Calculated properties

## ZrNiAl (P6̄2m), -3% (0001) biaxial strain
PBEsol results
relative change in the (0001) interplanar spacing: 5.711 %